Relaxed structures from a DFT study of the gas-phase protolysis WBr5 + CH3CH2OH → W(CH3CH2O)Br4 + HBr

They can include metastable forms and fragments. Learned potentials proposed many of the starting structures.

A free molecule (4 Br, 2 C, 5 H, 1 O and 1 W atoms, doublet), relaxed in ωB97X-D3(BJ):
13
pbc="F F F"
W 1.614 -0.63 -0.521
Br 3.848 0.186 -0.887
Br 0.86 0.773 -2.409
Br 0.688 -2.519 -1.688
Br 2.509 -2.182 1.153
C -1.825 0.114 0.397
H -1.759 -0.274 -0.631
H -1.861 -0.732 1.099
H -2.761 0.687 0.491
C -0.652 1.02 0.699
H -0.563 1.842 -0.029
H -0.682 1.429 1.719
O 0.584 0.285 0.608

The reactants' complex (5 Br, 2 C, 6 H, 1 O and 1 W atoms, doublet), relaxed in ωB97X-D3(BJ):
15
pbc="F F F"
W 1.826 -1.192 -0.075
Br 3.931 -2.206 -0.26
Br 1.469 -1.566 2.341
Br 0.508 -3.191 -0.569
Br 1.469 -0.422 -2.361
Br 2.61 1.069 0.467
C -2.176 1.093 -0.144
H -2.497 2.135 -0.299
H -2.683 0.716 0.759
H -2.5 0.494 -1.008
C -0.67 1.049 0.005
H -0.307 1.64 0.86
H -0.154 1.397 -0.898
O -0.229 -0.324 0.182
H -0.596 -0.691 1
